Crystal	System	Method	Remark	Result
As vacancy near the interface of Al2O3 on cation-terminated In0.5Ga0.5As(001)	2.0 Å deep in In0.5Ga0.5As, from interface 1 at its cation-terminated top (001) face bordering Al2O3	HSE06	one site in one model; a metastable level; this method missed its lab check	(+3/+2) charge transition level above the VBM of In0.5Ga0.5As 0.21 eV
an In vacancy near the interface of pseudomorphic In0.5Ga0.5As on InP(001)	3.7 Å into the InP from interface 1, at a site bonded to 4 P	HISS	one site in one model; a metastable level in HSE06; the same calculation in HSE06 missed its lab check	(-2/-3) charge transition level above the VBM of In0.5Ga0.5As 0.75 eV